Simulation summary

At the r²SCAN+rVV10 level, LiAlSi7C8 in Cm, No. 8 shows a shear modulus of 183 GPa and a Young's modulus of 425 GPa.

According to r²SCAN+rVV10, zinc in P6_3/mmc, No. 194 has a density of 7.63 g/cm³, an energy above competing phases of 12 meV/atom, a cohesive energy of 1.67 eV/atom and a states at Fermi level of 0.18 per eV per atom. Measurements on Zn (hcp, P63/mmc) find a density of 7134 kg/m³ (298 K) and a cohesive energy of 1.35 eV per atom.

According to r2SCAN, Li2Ni2B in Pbam, No. 55 has an energy above competing phases of 11 meV/atom and a states at Fermi level of 0.22 per eV per atom.

At the r2SCAN level, Y2GaSi in P2_1/m, No. 11 shows a volume of 22.8 Å³ per atom.